At the r²SCAN+rVV10 level, a surface N atom (bonded to 2 H and Si, and to B of the adsorbate; donating 2 H bonds to N; 0.1 Å below the adsorbate-free surface's top heavy atom) beside intact adsorbed BCl3 on (0001) face of beta-Si₃N₄ bearing 6.0 NH₂ and 6.0 NH species per square nanometre (coverage 0.67 per nm²) shows a minimum bond distance r_min(N–H) of 1.03 Å, a max. N-H bond distance of 1.04 Å, a length of the N–Si bond of 1.83 Å, a bond length between surface N and adsorbate B of 1.57 Å and a d_min(H···N) as H-bond donor of 1.85 Å.
At the r²SCAN+rVV10 level, a surface N atom (bonded to 2 H and Al, and to Al of the adsorbate; donating an H bond to N; level with the adsorbate-free surface's top heavy atom) beside the adsorbed product of the step N-H* + N-AlMe2* → (N)2AlMe* + CH4 (earlier: AlMe3 monomer binds at N-H and loses Me as CH4) on AlN(101̄0) with one NH₂ on each surface Al atom and one H on each surface N atom (coverage 1.08 per nm²) (remark: the product may have lower forms) shows a minimum bond distance r_min(N–H) of 1.02 Å, a max. N-H bond distance of 1.03 Å, a length of the N–Al bond of 1.90 Å, a bond length between surface N and adsorbate Al of 1.91 Å and a H···N hydrogen-bond length (as donor) of 1.93 Å.